{"formula": "C6H10Cl4CuN8", "sg": "P21/c", "xc": "r2SCAN+rVV10", "absolute difference between majority- and minority-spin VBM energies [eV]": 0.38, "absolute difference between majority- and minority-spin CBM energies [eV]": 2.15}
{"formula": "triclinic C2H10CeCl3O3", "sg": "No. 2", "xc": "r2SCAN+rVV10", "absolute difference between majority- and minority-spin VBM energies [eV]": 2.62, "absolute difference between majority- and minority-spin CBM energies [eV]": 0.85}